According to r²SCAN, samarium palladium silicide (SmPd₂Si) (No. 62) has a density of electronic states at εF of 0.39 per eV per atom.
According to r²SCAN, the Pt-Ag-Au compound Pt₄Ag₂Au₅ (No. 2) has a density of electronic states at εF of 0.38 per eV per atom.
According to r²SCAN, ruthenium oxide (RuO₂) (No. 60) has a density of electronic states at εF of 0.21 per eV per atom.
At the r²SCAN level, the Sr-Pt-Ga compound Sr₂PtGa₃ (No. 187) shows a density of electronic states at εF of 0.59 per eV per atom.
At the r²SCAN level, Sc₄MgC₂Sb (No. 187) shows a density of electronic states at εF of 0.32 per eV per atom.
At the r²SCAN level, holmium cadmium germanide (Ho₂CdGe₂) (No. 127) shows a density of electronic states at εF of 0.28 per eV per atom.
At the r²SCAN level, the Cr-Pd-Al compound CrPd₁₂Al₃ (No. 123) shows a density of electronic states at εF of 0.73 per eV per atom.
At the r²SCAN level, scandium magnesium nitride (Sc₃MgN) (No. 8) shows a density of electronic states at εF of 0.68 per eV per atom.
According to r²SCAN, the Zr-Nb-Ga compound Zr₂Nb₃Ga₄ (No. 14) has a density of electronic states at εF of 0.54 per eV per atom.
At the r²SCAN level, the Sr-Ir-Pd-Ga compound SrIr₂PdGa₄ (No. 166) shows a density of electronic states at εF of 0.37 per eV per atom.
At the r²SCAN level, YAgAu4 (P6/mmm) shows a density of electronic states at εF of 0.37 per eV per atom.
At the r²SCAN level, the Ca-Ni-Ir-Al compound CaNiIr₂Al₄ (No. 166) shows a density of electronic states at εF of 0.36 per eV per atom.